Simulation summary

beta-Si3N4, tantalum interstitial defect (Ta(i)), charge +3, spin 1, about S6 symmetry, nucleus: N with 3 Si at 1.69 to 1.74 Å, 4.47 Å from the atom with the most spin, mean of 6 alike by HSE06 → ¹⁴N A-tensor eigenvalue of smallest magnitude 0.41 MHz, ¹⁴N A-tensor eigenvalue of intermediate magnitude 0.44 MHz, principal ¹⁴N hyperfine coupling constant of largest magnitude 0.88 MHz, core spin-polarisation contribution to the ¹⁴N Fermi contact term -0.08 MHz
GaN, tin incorporated on the gallium sublattice neighboring a missing gallium atom (SnGa–VGa), charge -1, spin 1/2, about C1 symmetry, nucleus: N with 3 Ga at 1.92 to 1.93 Å, with the most spin by HSE06 → ¹⁴N A-tensor eigenvalue of smallest magnitude -0.90 MHz, ¹⁴N A-tensor eigenvalue of intermediate magnitude -0.97 MHz, principal ¹⁴N hyperfine coupling constant of largest magnitude 116 MHz, core spin-polarisation contribution to the ¹⁴N Fermi contact term -39.8 MHz